We ran DFT-r2SCAN on the RuSb2S (0 1 0) surface (P21/c) (remark: may be polar) and found that its γ_surf is 0.67 J m⁻².

When the ThOBr (0 0 1) surface (P4/nmm) is calculated with r²SCAN+rVV10, the γ_surf is 0.20 J m⁻².

We ran r²SCAN+rVV10 on the BiGeTe3 (0001) surface (P-31m) and found that its γ_surf is 0.14 J m⁻².

When the (150) surface of CsLa2Ag3Te5 (Cmcm) is calculated with r²SCAN+rVV10 (remark: perhaps lowered by a distortion), the γ_surf is 0.42 J m⁻².